{"formula": "yttrium lutetium oxide YLuO3", "sg": "#156", "xc": "DFT (PBE)", "elastic Debye temperature [K]": 322.5}
{"formula": "ZrAg intermetallic", "sg": "#123", "xc": "PET-MAD-S 1.6 (machine-learned potential)", "elastic Debye temperature [K]": 214.3}
{"formula": "Sn4Ge3Si5", "sg": "#8", "xc": "SevenNet-l3i5 (machine-learned potential)", "elastic Debye temperature [K]": 248.7}
{"formula": "ordered MgS0.75Te0.25", "sg": "#156", "xc": "PBEsol+D3", "elastic Debye temperature [K]": 266.2}
{"formula": "MnFePt intermetallic", "sg": "#8", "xc": "PET-OMat-S (machine-learned potential)", "remark": "doubtful", "elastic Debye temperature [K]": 292.3}
{"formula": "rock salt gallium phosphide", "xc": "GFN1-xTB (tight binding)", "elastic Debye temperature [K]": 354.0, "experiment": "GaP (F-43m): Debye temperature 446 K (300 K)"}
{"formula": "In6P5As", "sg": "#8", "xc": "PET-OMAD-S (machine-learned potential)", "elastic Debye temperature [K]": 280.8}
{"formula": "ordered Si0.75Sn0.25", "sg": "#115", "xc": "DFT (PBE)", "elastic Debye temperature [K]": 417.6}
{"formula": "In2Ga3AlN6", "sg": "Cm", "xc": "MACE-MPA-0+D3(BJ) (machine-learned potential)", "elastic Debye temperature [K]": 524.5}
{"formula": "indium aluminum antimonide InAl2Sb3", "sg": "#119", "xc": "DFT-LDA", "elastic Debye temperature [K]": 254.7}
{"formula": "InGa5P3Sb3", "sg": "#8", "xc": "PET-OMat-S (machine-learned potential)", "elastic Debye temperature [K]": 287.3}
{"formula": "PbZnSSe", "sg": "#160", "xc": "DFT (PBE)", "elastic Debye temperature [K]": 175.7}